DFT results

C10H17N3O4 (P21) by r2SCAN+rVV10 shifted to the HSE06 gap → b-axis refractive index at 589 nm 1.58, refractive index (589 nm, 34° from c) 1.65, index of refraction at 589 nm along a principal axis tilted 20° from a 1.68
K3CeBi2S6 (C2/m, no. 12) by r2SCAN+rVV10 shifted to the HSE06 gap → index of refraction at 589 nm for light polarized perpendicular to the ab-plane 2.24, b-axis refractive index at 589 nm 2.42, n (E ∥ a, λ = 589 nm) 2.42
K2NpS4 (I4/mmm, no. 139) by r2SCAN+rVV10 shifted to the HSE06 gap → index of refraction at 589 nm for light polarized perpendicular to the c-axis 1.75, index of refraction along c at a wavelength of 589 nm 2.65
LiTlZnTe2 (C2/m, no. 12) by r2SCAN shifted to the HSE06 gap with spin–orbit coupling → n (E ∥ a, λ = 589 nm) 3.41, b-axis refractive index at 589 nm 3.79, index of refraction at 589 nm for light polarized perpendicular to the ab-plane 3.89
Cs2RbTiCl6 (C2/m, no. 12) by r2SCAN+U+rVV10 shifted to the HSE06 gap → b-axis refractive index at 589 nm 1.70, refractive index (589 nm, 67° from c) 1.71, index of refraction at 589 nm along a principal axis tilted 22° from a 1.71
RbSeS4 (P-1, no. 2) by r2SCAN+rVV10 shifted to the HSE06 gap → index of refraction at 589 nm along a principal axis tilted 21° from a 2.36, n(589 nm) at 33° from the b axis 2.49, refractive index (589 nm, 11° from c) 3.32
CuF3 (R-3c, no. 167) by r2SCAN shifted to the HSE06 gap → index of refraction at 589 nm for light polarized perpendicular to the c-axis 2.14, index of refraction along c at a wavelength of 589 nm 2.19
Li2BiSbSe4 (P2/m, no. 10) by r2SCAN shifted to the HSE06 gap → n(589 nm) for E ⊥ bc 4.01, index of refraction along c at a wavelength of 589 nm 4.73, b-axis refractive index at 589 nm 4.76